Calculated properties

* Pt₃NiAl₅ (P3m1), neutral native nickel interstitial (Niᵢ), supercell of 36 atoms: MGGAC electronic DOS in a window of about ±0.4 eV centered on the Fermi energy 0.504 states/eV per atom
* Li2WF6 (P-31m), neutral H interstitial, 27-atom cell: DFT-PBEsol (remark: doubtful: the average over energy may be far from the value at the Fermi level itself, and can even change the other way) electronic DOS in a window of about ±0.4 eV centered on the Fermi energy 0.868 states/eV per atom
* WSiC₂ (R3m), neutral carbon monovacancy (V_{C}) (4-fold site), supercell of 28 atoms: rev-vdW-DF2 electronic DOS in a window of about ±0.4 eV centered on the Fermi energy 0.396 states/eV per atom
* NiBi₂ (Pa3̄): DFT (LDA) electronic DOS in a window of about ±0.4 eV centered on the Fermi energy 0.537 states/eV per atom
* YScZn₆ (P4/mmm), silver atom occupying a zinc lattice site (Ag_{Zn}) (next to 2 Sc, 2 Y and 10 Zn), 1 in every 24 substituted: HISS electronic DOS in a window of about ±0.4 eV centered on the Fermi energy 0.227 states/eV per atom
* Y4Ag3Zn (P4/mmm), Au substituting for Zn, 1 in 4: SCAN+rVV10 electronic DOS in a window of about ±0.4 eV centered on the Fermi energy 0.623 states/eV per atom
* CeFeGe₃ (Fmm2): DFT (LDA) (remark: doubtful: the average over energy may be far from the value at the Fermi level itself, and can even change the other way) electronic DOS in a window of about ±0.4 eV centered on the Fermi energy 1.759 states/eV per atom
* Ba₂Ir₃O₈ (C2/m), neutral oxygen monovacancy (V_{O}) (site 2 of 3), supercell of 26 atoms: DFT-HSE06 (remark: doubtful: the average over energy may be far from the value at the Fermi level itself, and can even change the other way) electronic DOS in a window of about ±0.4 eV centered on the Fermi energy 0.236 states/eV per atom
* UCo₄B (P6/mmm), lanthanum atom occupying a uranium lattice site (La_{U}) (18-fold site), 1 in every 6 substituted: DFT-PBEsol (remark: doubtful) electronic DOS in a window of about ±0.4 eV centered on the Fermi energy 1.187 states/eV per atom, spin polarization near EF -30.76 %, total magnetic moment per cell 5.993 Bohr magnetons, largest on-site spin moment 1.182 Bohr magnetons
* ordered Sn₀.₃₇₅Si₀.₁₂₅Ge₀.₅ (Cm), neutral germanium monovacancy (V_{Ge}) (site 1 of 8), supercell of 48 atoms: HISS (remark: doubtful: a label or description may not fit the structure that was computed) electronic DOS in a window of about ±0.4 eV centered on the Fermi energy 0.119 states/eV per atom
* SrCa₂Mg₉ (R3̄m), europium atom occupying a calcium lattice site (Eu_{Ca}), 1 in every 8 substituted: DFT-HSE06 electronic DOS in a window of about ±0.4 eV centered on the Fermi energy 0.514 states/eV per atom, spin polarization near EF -0.57 %, total magnetic moment per cell 8.03 Bohr magnetons, largest on-site spin moment 7.140 Bohr magnetons
* Ag₉ZnAl₂ (P4/mmm), platinum atom occupying a silver lattice site (Pt_{Ag}) (site 3 of 4), 1 in every 18 substituted: DFT-HSE06 electronic DOS in a window of about ±0.4 eV centered on the Fermi energy 0.260 states/eV per atom
* rock salt InP, gold atom occupying an indium lattice site (Au_{In}), 1 in every 27 substituted: EV93 (remark: doubtful) electronic DOS in a window of about ±0.4 eV centered on the Fermi energy 0.390 states/eV per atom
* MoPd₂Au₂ (P3̄m1): DFT-r2SCAN electronic DOS in a window of about ±0.4 eV centered on the Fermi energy 0.682 states/eV per atom
* Sr₂Au₃AgGa₄ (C222): DFT-PBEsol electronic DOS in a window of about ±0.4 eV centered on the Fermi energy 0.450 states/eV per atom
* Sc3C2 (P-3m1): DFT-PBEsol electronic DOS in a window of about ±0.4 eV centered on the Fermi energy 0.470 states/eV per atom